formula; system; method; remark; result
Mg-doped polar orthorhombic ZrO2 (Pca2₁) with Mg on 3.12% of cation sites and charge-compensating vacancies on 1.56% of O sites; (001) film at +2% biaxial strain, one quasi-random Zr31MgO63 cell, uniform polarization reversal with the polar and spacer layers swapping roles; r2SCAN+rVV10; -; "average volume per cation in the transition-state structure 35.00 Å³; calculated electronic band gap (at the transition state) 4.04 eV"
gas-phase addition of HCl to CrO2Cl2 to form CrO(OH)Cl3; -; ωB97X-D3(BJ); -; "H···Cl distance for the cleaved bond in the product 2.42 Å; Mayer bond order of the broken H-Cl bond in the product 0.03; length of the newly formed Cr–Cl bond in the product 2.27 Å; Mayer bond index for the Cr-Cl bond formed in the product 0.98; length of the newly formed H–O bond in the product 0.97 Å; Mayer bond index for the H-O bond formed in the product 0.91"
the intermediate in the aqueous cleavage of the Si-O bond of Si(OH)F2-OSiH3 (a cluster model of SiO2) by water (helped by F⁻); "3 further explicit waters, etchant at 1 mol/L, associative path; at this point: adduct"; ωB97M-V/SMD//B3LYP-D4; -; "Wiberg bond index of the Si–O bond to the leaving group 0.63; IAO charge on the central Si atom 1.94 e; leaving-oxygen IAO charge -1.01 e"
CoSi2; (111) surface, fluorite structure, unreconstructed, terrace ending in a whole Si-Co-Si layer; LDA on rescaled PBEsol geometries; not checked against measurements; electron work function 5.27 eV
RuCp2 adsorbed on GaN(0001), with NH2 on three in four of the top Ga atoms and NH3 on the rest; coverage 0.95 per nm², intact; rev-vdW-DF2//r2SCAN+rVV10; "not checked against measurements; the slab has an unscreened polarization field"; E_slab+ads − E_slab − E_ads,free -0.43 eV
an adlayer of atomic O on Si-terminated IrSi(011) (axes b < a < c); 1.57 nm² cell; optB88-vdW//rev-vdW-DF2; "not checked against measurements; lies above a mixture of thinner and denser layers in rev-vdW-DF2"; E_form per adsorbate (mean, 2.5 nm⁻², O2(g) reference) -2.27 eV
amorphous Ta2O5 surface bearing 4.7 OH groups per nm²; "reaction Ru(tmm)(CO)3 → Ru(tmm)(CO)2* + CO (Ru(tmm)(CO)3 = tricarbonyl(trimethylenemethane)ruthenium) at a full inhibitor layer of acetic acid (bound by AcOH + OH* → C2H3O2* + H2O; 3.9 per nm²), 1.27 nm² cell, gas at 10 Pa"; transition-state theory on ωB97M-V//r2SCAN+rVV10; "not checked against measurements; an unconfirmed saddle; one patch of a glass that a learned potential made; the reference layer relaxed to a lower form; the slab has a lower form; with estimated vibrations"; "Arrhenius E_a of the reaction from the adsorbed state at 250 °C 1.52 eV; log10 of the first-order rate constant for reaction of the adsorbed species, in s⁻¹, at 250 °C -1.4; log10 of the reverse rate constant in s⁻¹ at 250 °C 8.2; log10 of the reactive uptake coefficient at 250 °C -11.0"
amorphous Al2O3 with 7.2 OH per nm²; reaction O-H* + RuCp2 → O-Ru(C5H5)* + CpH (RuCp2 = bis(cyclopentadienyl)ruthenium), 1.11 nm² cell; r2SCAN+rVV10; "one patch of a glass that a learned potential made; the slab has a lower form"; "Bader atomic charge of the H atom taking part in the reaction, at the transition state 0.17 e; Bader atomic charge of the Ru atom taking part in the reaction, at the transition state 0.79 e"
In2O3 in the amorphous state; reaction In-O + H2O → In-OH + H-O of one molecule with one In-O bond, at one 2.02 Å bond picked for a low transition state, with the attacked In bonded to 6 O, and the leaving O to 3 In at angles of 98° and 138° to the bond; PBE0-D3(BJ) on r2SCAN+rVV10 geometries; a learned potential made the glass; "calculated Γ-point band gap of the cell before the molecule is introduced 2.84 eV; calculated HOMO–LUMO gap of the reactant-complex cell at Γ 2.87 eV"
c-silicon; N(i)–Ge(Si), charge -1; r2SCAN meta-GGA; "such values missed their lab check; one k-point can split like atoms by about 0.3 eV; the frozen core may make Si's shifts 10 to 20% too large"; "initial-state ΔBE(Si 2p) vs. defect-free crystal (single atom at r = 5.0 Å from defect center) -0.25 eV; initial-state ΔBE(Si 2p) vs. defect-free crystal (single atom at r = 5.1 Å from defect center) -0.23 eV; initial-state ΔBE(Si 2p) vs. defect-free crystal (single atom at r = 6.3 Å from defect center) -0.44 eV"
low quartz (silica); P(Si)–F(O), charge -1, spin 1/2, about C1 symmetry, nucleus: O with 1 Si at 1.60 Å and 1 P at 1.74 Å, 1.74 Å from the atom with the most spin; HSE06 hybrid DFT; this charge is never the stable one; "a_iso(¹⁷O) -135 MHz; uniaxial hyperfine constant b of the oxygen-17 nucleus (A∥ = a + 2b) -18.3 MHz; ¹⁷O quadrupole coupling constant -6.10 MHz; quadrupole asymmetry parameter 0.33; net spin within the atom's Voronoi cell 0.121 electrons; s-orbital spin population in the atom's PAW sphere 0.015 electrons"
V_O in a-InGaZnO4 (cooling rate 3 K/ps); 168-atom sample no. 8, Fermi level at the conduction band minimum, against ½O2; DD-PBE0; "a learned potential made the glass; not checked against measurements; corrected for the glass's own relaxation"; E_form,min + E_mig (long-range), charge +2 4.70 eV
Ga2O3 in the amorphous state; "Ga atom (bonded to 5 O; 3.98 Å from the defect) at interstitial H (charge -1; as a hydroxyl; nearest metals Ga at 2.4 Å, Ga at 2.7 Å, Ga at 2.8 Å, Ga at 2.9 Å and Ga at 3.1 Å)"; r2SCAN meta-GGA; "not checked against measurements; a learned potential made the glass; metals trap two of the electrons, and in HSE06 such forms are almost never as stable as charge +1; without the cell's charged background, about 0.2 eV higher per unit of positive charge; with the core hole its sign may differ"; "initial-state ΔBE(Ga 1s) vs. the Ga mean in the defect-free film 0.38 eV; initial-state gallium 1s core-electron binding energy minus that of the same atom without the defect -0.04 eV"
Rh(CH3C(O)CHC(CH2)O)(C2H4)2 adsorbed on Rh(111) precovered with 23.5 B per nm²; 1.57 nm² cell; rev-vdW-DF2; "this method missed its lab check on clean surfaces; the surface itself rearranges; the layer rearranges into a lower form than its reference; the search may have missed a lower arrangement of the layer"; formation energy relative to Rh(s), CH4(g), H2O(g) and H2(g) 6.59 eV
gas-phase dissociation Sn(CH2tBu)Cl3 → Sn(CH2tBu)Cl2 + Cl; -; ωB97M-V//ωB97X-D3(BJ); not checked against measurements; energy required to break the bond at T = 0 K 3.77 eV
amorphous In-Ga-Zn oxide (In:Ga:Zn = 1:1:2); "Zn atom (bonded to 4 O; 3.98 Å from the defect) at interstitial H (charge -1; as H on metal; nearest metals Zn at 1.7 Å, Ga at 1.7 Å, Zn at 2.9 Å, Zn at 3.0 Å and In at 3.3 Å)"; HSE06 on r2SCAN geometries; "such values missed their lab check; a learned potential made the glass; usually not the lowest form at this charge; includes a lasting rearrangement of the glass"; C_Q(⁶⁷Zn) 34.2 MHz